Crystal  Space group  Case  Functional  Curie temperature from energy mapping [K]
Cr2VWO8  C2/m  -  r²SCAN+U fit to orders, Monte Carlo  90
tetragonal cesium chromium fluoride Cs3CrF5  #127  transition: Curie  r²SCAN+U fit to orders, Monte Carlo  41
rhombohedral potassium chromium fluoride KCrF6  #148  -  r²SCAN+U fit to orders, Monte Carlo  1
tetragonal lutetium chromium oxide Lu2Cr2O7  #88  transition: Curie  r²SCAN+U fit to orders, Monte Carlo  191